Calculated properties

When the reaction O-H* + HfCpCl3 → O-HfCl3* + CpH (HfCpCl3 = trichloro(cyclopentadienyl)hafnium) at a full inhibitor layer of acetic acid (bound by AcOH + OH* → C2H3O2* + H2O; 3.4 per nm²) on non-crystalline SiO2 with 4.1 surface OH groups per square nanometer (1.45 nm² cell, gas at 10 Pa) is calculated with transition-state theory on ωB97M-V//r²SCAN+rVV10 (remark: not checked against measurements; one patch of a glass that a learned potential made; the slab has a lower form; with estimated vibrations), the log10 of the net rate per site in s⁻¹, ignoring competing reactions (150 °C) is -22.0, the log10 of the net rate per site in s⁻¹, ignoring competing reactions (250 °C) is -18.2 and the log10 of the net rate per site in s⁻¹, ignoring competing reactions (350 °C) is -15.7.

We ran r²SCAN-D4/SMD//B3LYP-D4 with no outer waters on the aqueous conversion of [Sn(C3H2O4)(OH)2(H2O)2] (octahedral, singlet, ligand bound by 2 carboxyl O) to [Sn(C3H3O4)(OH)3(H2O)2] (octahedral, singlet, ligand bound by 1 carboxyl O, protonated at carboxyl O) (balanced by liquid water; ligand, in any protonation state: malonate) (remark: not checked against measurements) and found that its standard Gibbs energy change at 25 °C is 10.2 kJ/mol.

We ran r²SCAN+rVV10 on lone niobium adatom on suspended monolayer 1H-MoS2 with one oxygen dopant replacing an S atom of the upper face (where it lands from above, in a periodic sheet of 81 atoms) and found that its highest filled level relative to the vacuum (on the atom's side) is -4.57 eV and its lowest empty level relative to the vacuum (on the atom's side) is -4.25 eV.

We ran transition-state theory on rev-vdW-DF2//r²SCAN+rVV10 on the reaction H2 → H* + H* on bare Pnma-NiSi(010) (b < a, c) (1.13 nm² cell, gas at 10 Pa) (remark: r2SCAN+rVV10 missed its lab check on barriers; the slab has a lower form) and found that its Arrhenius activation energy of the reaction from the adsorbed state (250 °C) is 0.33 eV, its log10 of the rate constant of the reaction from the adsorbed state in s⁻¹ (250 °C) is 9.7, its log10 of the reverse rate constant in s⁻¹ (250 °C) is 11.5 and its log10 of the reaction probability per collision (250 °C) is -4.5.

When the reaction N-H* + Si2H6 → N-SiH2(SiH3)* + H2 on NH2/NH-terminated amorphous Si3N4 (4.3 NH2/nm², 4.3 NH/nm²) (1.16 nm² cell, gas at 10 Pa) is calculated with transition-state theory on HSE06-D3(BJ)//r²SCAN+rVV10 (remark: not checked against measurements; its edge-sharing tetrahedra may be unusually reactive; one patch of a glass that a learned potential made; the slab has a lower form), the log10 of the rate constant of desorption of the gaseous product in s⁻¹ (250 °C) is 12.8.

We ran LAK + Landauer transport on the bcc W(110) / 11 atomic planes of N-terminated rock-salt TiN(111) / bcc W(110) junction (listed from the bottom up, matched at 10:9:10 surface cells, strained by up to 1.3%, close-packed rows parallel) (remark: the same calculation in r2SCAN missed its lab check on sharp joins of pure metals; an idealized interface) and found that its specific resistance is 2.30 fΩ m², its mean electron reflection probability is 62.1 % and its Landauer conductance per area is 0.2693 ×10¹⁵ S/m².

When a surface O atom (bonded to Ga, and to C of the adsorbate; 0.4 Å above the adsorbate-free surface's top heavy atom) beside intact adsorbed CO2 on bare amorphous InGaZnO4 (coverage 0.86 per nm²) is calculated with r²SCAN+rVV10 (remark: one small patch, and a learned potential made the glass; a bond of the surface opens), the bond length O-Ga is 1.87 Å and the bond length O-C (to the adsorbate) is 1.30 Å.

We ran r²SCAN+rVV10 on ZrO2, tetragonal, S.G. P42/nmc, cation sites 12.5% Al and 6.25% Mo (stress-free, one quasi-random Zr26Al4Mo2O64 cell) (remark: the tetragonal cell is distorted, and is tetragonal only on average) and found that its mean Bader charge of Al is 2.59 e, its mean Bader charge of Zr is 2.69 e, its mean Bader charge of Mo is 2.85 e and its mean Bader charge of O is -1.34 e.

We ran DFT (r2SCAN) on missing O atom with F added, near the boundary of amorphous SiO2 on amorphous InGaZnO4 (model 2) (3.4 Å into the amorphous InGaZnO4 from interface 2) (remark: one site in one model; not checked against measurements) and found that its binding energy (positive if bound) relative to a free F atom (charge +1 before and after) is 5.97 eV and its binding energy (positive if bound) relative to a free F atom (Fermi level at the CBM of amorphous InGaZnO4) is 5.70 eV.

When two-layer HfSe2 with antiparallel alignment and atomic planes ordered AbC AcB from bottom to top (under a vertical pressure of 8 GPa, sites lettered from the bottom, anions in capitals) is calculated with HSE06 on r²SCAN+rVV10 geometries (remark: not checked against measurements), the valence band maximum relative to the vacuum above (at Γ) is -6.035 eV, the share of the valence band maximum on layer 1 from the bottom is 59 %, the share of the valence band maximum on layer 2 from the bottom is 41 %, the conduction band minimum relative to the vacuum above (at M) is -4.809 eV, the share of the conduction band minimum on layer 1 from the bottom is 42 % and the share of the conduction band minimum on layer 2 from the bottom is 58 %.

When the first transition state in the aqueous cleavage of the Si-H bond of Si(GeH3)2(OH)-H (a cluster model of SiGe) by water (3 further explicit waters, in pure water, associative path; at this point: Si-O forms and 2 H transfers) is calculated with B3LYP-D4/C-PCM, the Si-H distance (bond to the leaving group) is 1.492 Å, the magnitude of the imaginary frequency is 559 cm-1, the Si-O distance (forming bond) is 1.804 Å and the angle between the forming bond and the bond to the leaving group is 92 degrees.

We ran rev-vdW-DF2//r²SCAN+rVV10 on the etch step *TiF + HF(g) → *TiF-F + H (on 1 O) (HF splitting its H-F bond; once the site has reacted with 1 HF) on bare anatase TiO2(101) (1.16 nm² cell) (remark: not checked against measurements) and found that its activation barrier (from the adsorbed state) is 0.87 eV, its transition-state energy (relative to the separated reactants) is 0.19 eV and its reverse barrier is 0.02 eV.